Calculated properties

With r2SCAN, we obtain for Ba7 Ca1 Pb16 (#6) a calculated density of 7.913 g/cm3, a mean distance to the closest neighbouring atom of 3.269 Å, a lattice parameter along the a axis of 9.881 Å, a unit cell dimension b of 7.406 Å, a lattice parameter c of 12.38 Å and a β (conventional cell) of 90.44 degrees.
Calculations on Sn substituting for Si in MgScAu2Si2 (Amm2) (1 in 8) with r2SCAN+SOC (remark: doubtful: it includes the strain energy of another functional's geometry) yield a ΔE_sub of 0.63 eV.
With PET-MAD-S 1.6 (machine-learned potential), we obtain for the (110) facet of Br4 Ca1 Li2 (#12) (12.1 Å film) a surface energy σ of 0.26 J/m^2.
With HSE06, we obtain for the V(In)× defect (11-fold site) in Co1 In5 Yb1 (#123) (28-atom cell) (remark: doubtful) a DOS near EF (about ±0.4 eV) of 0.405 states/eV per atom.
Calculations on Co1 Cu1 Ge4 La2 (#6) with PBEsol yield a lattice parameter along the a axis of 4.286 Å, a unit cell dimension b of 4.230 Å, a lattice parameter c of 8.676 Å, a calculated density of 7.526 g/cm3, a mean distance to the closest neighbouring atom of 2.551 Å and an average distance between Cu and its 5 nearest neighbours of 2.457 Å.
Calculations on Br2 Pb3 Se1 Te1 (#2) with revTPSS (remark: doubtful: it includes the strain energy of another functional's geometry) yield a Pb₃Te₂Br₂–Pb₃Se₂Br₂ mixing energy (C2/m endmembers as reference) of 8.162 meV atom⁻¹.
Calculations on the V(Br)× defect in Br1 Mo3 S3 (#148) (28-atom cell) with r2SCAN yield an average outward breathing displacement of the defect's nearest neighbours of 0.049 Å and a maximum atomic displacement in the host lattice of 0.056 Å.
Calculations on the (110) facet of Li1 Ni2 Si1 (#225) (7.7 Å film) with optB88-vdW yield a DOS near EF (about ±0.2 eV) of 0.437 states/eV per atom.